First-principles data

DFT (r2SCAN) run on amorphous InGaZnO4 of low density (5.53 g/cm³), O atom (bonded to 2 In and 1 Zn; to 3 In and 1 Zn without the defect; 3.65 Å from the defect) at interstitial H (charge +1; as a hydroxyl; nearest metals In at 2.5 Å, Zn at 2.6 Å, In at 2.6 Å, Zn at 2.7 Å and Ga at 2.9 Å) (remark: such values missed their lab check; a learned potential made the glass; includes a lasting rearrangement of the glass) finished: ¹⁷O C_Q = 5.37 MHz, electric field gradient asymmetry parameter = 0.16